First-principles data

Q: What does PBE give for MgFe₂P₂ (I4/mmm)?
A: The mass density is 5.07 g cm⁻³, the signed distance to the hull of all other phases (positive above) is -13 meV per atom, the E_coh is 4.27 eV atom⁻¹ and the density of states at the Fermi level is 0.57 per eV per atom.

Q: What does r²SCAN give for ScGa4 (Imma)?
A: The mass density is 6.27 g cm⁻³, the signed distance to the hull of all other phases (positive above) is 69 meV per atom, the E_coh is 3.42 eV atom⁻¹ and the density of states at the Fermi level is 0.29 per eV per atom.

Q: What does r²SCAN give for Zn(CN)2 (P-43m)?
A: The mass density is 1.91 g cm⁻³, the signed distance to the hull of all other phases (positive above) is 284 meV per atom and the E_coh is 5.09 eV atom⁻¹.
In experiments on it, the density is 1.852 g/cm³ (C3, cubic).

Q: What does r²SCAN+rVV10 give for AgNiF₄ (P2₁/c)?
A: The mass density is 5.76 g cm⁻³, the signed distance to the hull of all other phases (positive above) is -6 meV per atom, the E_coh is 3.75 eV atom⁻¹ and the density of states at the Fermi level is 0.19 per eV per atom.

Q: What does r²SCAN+rVV10 give for Rb₃AuS₂ (R-3c)?
A: The mass density is 4.13 g cm⁻³, the signed distance to the hull of all other phases (positive above) is -55 meV per atom and the E_coh is 3.17 eV atom⁻¹.

Task: estimate the r²SCAN result for ZrCuSiAs-type LaMnAsO.
Answer: mass density 6.15 g cm⁻³, signed distance to the hull of all other phases (positive above) -190 meV per atom and E_coh 5.42 eV atom⁻¹

Task: estimate the r²SCAN+rVV10 result for TlCuMn₂Te₄ (Cmcm).
Answer: mass density 7.05 g cm⁻³, signed distance to the hull of all other phases (positive above) 78 meV per atom, E_coh 3.24 eV atom⁻¹ and density of states at the Fermi level 0.43 per eV per atom

Task: estimate the r²SCAN result for SrRu₂Ge₂ (I4/mmm).
Answer: mass density 7.50 g cm⁻³, E_coh 4.98 eV atom⁻¹ and density of states at the Fermi level 0.36 per eV per atom

Q: What does r²SCAN+rVV10 give for Lu₈B₁₈O₂₇Cl₂₄ (R3)?
A: The mass density is 3.48 g cm⁻³, the signed distance to the hull of all other phases (positive above) is 42 meV per atom and the E_coh is 5.91 eV atom⁻¹.

Task: estimate the r²SCAN result for LiSrNiF6 (C2/c).
Answer: mass density 3.79 g cm⁻³, signed distance to the hull of all other phases (positive above) 16 meV per atom and E_coh 4.48 eV atom⁻¹

Q: What does r²SCAN+rVV10 give for CsWCl₅ (C2/m)?
A: The mass density is 4.29 g cm⁻³, the signed distance to the hull of all other phases (positive above) is 81 meV per atom and the E_coh is 3.71 eV atom⁻¹.

Task: estimate the PBE result for BaMo6Se6S2 (R-3).
Answer: mass density 6.26 g cm⁻³, E_coh 4.91 eV atom⁻¹ and density of states at the Fermi level 0.71 per eV per atom

Q: What does PBE give for LaBiS3 (Pnma)?
A: The mass density is 5.78 g cm⁻³ and the E_coh is 4.45 eV atom⁻¹.

Q: What does r²SCAN give for Mn₅Ni₃As₄ (Pm)?
A: The mass density is 7.28 g cm⁻³, the E_coh is 3.86 eV atom⁻¹ and the density of states at the Fermi level is 0.26 per eV per atom.

Task: estimate the r²SCAN+rVV10 result for Bi₃CuTe₄Br₂ (P31m).
Answer: mass density 6.62 g cm⁻³, signed distance to the hull of all other phases (positive above) 55 meV per atom and E_coh 2.82 eV atom⁻¹

Task: estimate the r²SCAN result for V2AlB2 (Cmmm) (no spin).
Answer: mass density 4.92 g cm⁻³, E_coh 5.69 eV atom⁻¹ and density of states at the Fermi level 0.968 per eV per atom